According to harmonic transition-state theory on optB88-vdW//rev-vdW-DF2, the reaction Rh(CH₂CHCH₂)(CO)₂* + H* → Rh(CO)₂* + CH₃CHCH₂* on Rh(111) precovered with 9.9 H per nm² (slab area 1.01 × 10⁻¹⁴ cm² per cell) (remark: the same calculation in rev-vdW-DF2 missed its lab check on clean surfaces' barriers; the saddle has no imaginary mode on a rigid slab; the barrier may be too low, as DFT didn't follow the whole path; DFT didn't follow the whole path; the saddle is mainly another motion than the bond's breaking; may be too fast, as any rise to the separated fragments isn't counted) has a log10 of the forward rate constant in s⁻¹ (200 °C, per site at unit coverages) of -2.3, a log10 of the forward rate constant in s⁻¹ (300 °C, per site at unit coverages) of 0.5 and a log10 of the forward rate constant in s⁻¹ (400 °C, per site at unit coverages) of 2.5.

At the HSE06 level, interstitial H next to interstitial O in 4H-SiC in P63mc (net spin 1 μB at charge 0 and 0 μB at charge -1, in a metastable form at charge 0) (remark: one charge is never the lowest (negative U); such values missed their lab check) shows an emission width at 0 K (electron capture at charge 0) of 0.64 eV.

According to r2SCAN on r2SCAN+rVV10 geometries, reacted SiMe2Cl2 (split into C2H6ClSi (on O) and Cl (on Hf)) on amorphous HfO₂ with 6.7 OH groups/nm² (surface concentration Γ = 0.84 nm⁻²) (remark: one small patch, and a learned potential made the glass; other products may be lower) has a shift of the vacuum level by the adsorbate (relative to the adsorbate-free surface) of 0.46 eV.

According to DLPNO-CCSD(T)/CBS//B3LYP-D4 plus ωB97M-V/SMD solvation, Si-Cl bond cleavage in Si(SiH₃)₃-Cl (cluster model of halogen-etched Si) by aqueous OH⁻ (without additional explicit water molecules, etchant 1 mol L⁻¹, direct path (no adduct)) (remark: this method missed its lab check; no saddle was found, so a constrained structure stands in for it; with so few waters the separated reactants lie too high, so the etchant seems too reactive) has a Gibbs energy of the transition state relative to the separated reactants (Si-O forms and Si-Cl breaks, 25 °C) of 23.3 kJ/mol.

According to r2SCAN + harmonic transition-state theory, N diffusing interstitially in RuTi in #221 (remark: not checked against measurements) has a log10 of the diffusivity in m²/s (100 °C) of -33.8, a log10 of the diffusivity in m²/s (400 °C) of -21.6, a log10 of the diffusivity in m²/s (800 °C) of -16.0, an activation energy of diffusion (Arrhenius slope at 400 °C) of 2.02 eV and a log10 of the diffusion prefactor D0 in m²/s (400 °C) of -6.5.

At the PBEsol level, the band of the Si-O stretch of O bonded to Hf and Si (mixed with the Hf-O stretch of O bonded to Hf and Si; one mode per cell) at the reacting site before the step O-HfCl2(OH)* + H2O → O-HfCl(OH)2* + HCl (earlier: HfCl4 binds at O-H and loses Cl as HCl, then H2O replaces the grafted group's Cl with OH, releasing HCl) on α-cristobalite SiO2(101) with 4.9 single silanols per nm² (1.6 nm² cell) (remark: not checked against measurements; rough, from few k-points) shows an infrared intensity (per cell, summed over both in-plane directions) of 460 km/mol.

At the G0W0@ωB97X-D3(BJ)//ωB97X-D3(BJ) level, gaseous Ru(dmae) (name: (2-dimethylaminoethoxo)ruthenium) (remark: not checked against measurements; a ground state's spin is unsure) shows a binding energy of occupied level 1 (counted from the highest, with levels of like energy grouped) of 5.5 eV, a binding energy of occupied level 2 (counted from the highest, with levels of like energy grouped) of 5.9 eV, a binding energy of occupied level 3 (counted from the highest, with levels of like energy grouped) of 6.0 eV, a binding energy of occupied level 4 (counted from the highest, with levels of like energy grouped) of 6.5 eV, a binding energy of occupied level 5 (counted from the highest, with levels of like energy grouped) of 6.6 eV and a binding energy of occupied level 6 (counted from the highest, with levels of like energy grouped) of 6.9 eV.

According to r2SCAN ΔSCF on HSE06 geometries, an O atom (bonded to 1 H at 1.01 Å, 1 Zn at 2.09 Å and 2 In at 2.14 to 2.21 Å; bonded to the added H; 2.3 Å into the amorphous InGaZnO4 from the interface) at a Ga vacancy with added 2 H (charge -1; 2.4 Å into the amorphous InGaZnO4 from the interface) in a stack of amorphous SiO2 on amorphous InGaZnO4 (remark: atoms' shifts narrowly missed their lab check; one small model of the interface; includes a wider rearrangement of the stack; atoms move off their sites) has a core-level O 1s binding-energy shift (relative to the mean line inside the amorphous InGaZnO4 without the defect) of 0.93 eV.